DFT results

1. HCOOH* dissociation to COOH* and H* on the Ru(0001) surface at a Cp precoverage of 1.9 nm⁻², surface cell area 1.59 nm²: optB88-vdW//rev-vdW-DF2 (remark: the same calculation in rev-vdW-DF2 missed its lab check on clean surfaces' barriers; any barrier to entering the layer is left out) Ea,app (from the gas-phase reactant) -0.49 eV
2. the reaction HCOOH* → HCO* + OH* on Ir(111) precovered with 7.8 CO per nm², 1.03 nm² cell: rev-vdW-DF2 (remark: this method missed its lab check on clean surfaces' barriers; the layer rearranges into a higher form than its reference, and a lower one may exist; any barrier to entering the layer is left out) Ea,app (from the gas-phase reactant) 0.16 eV
3. (CH₃)₃CNH₂* dissociation to (CH₃)₃CNH* and H* on the Mo(110) surface with 2.3 preadsorbed EtCp ligands per nm², surface cell area 1.75 nm²: rev-vdW-DF2 (remark: this method missed its lab check on clean surfaces' barriers; any barrier to entering the layer is left out) Ea,app (from the gas-phase reactant) 0.00 eV
4. reaction Rh(C2H4)2(Cp)* → Rh(C2H4)2* + (Cp)* on Rh(211) precovered with 1.7 (Cp) per nm², surface cell area 1.78 nm²: r²SCAN+rVV10//rev-vdW-DF2 (remark: the same calculation in rev-vdW-DF2 missed its lab check on clean surfaces' barriers; the saddle has no imaginary mode on a rigid slab; the search may have missed a lower arrangement of the layer; the saddle is mainly another motion than the bond's breaking; the slab's lower magnetic state isn't used) Ea,app (from the gas-phase reactant) -2.90 eV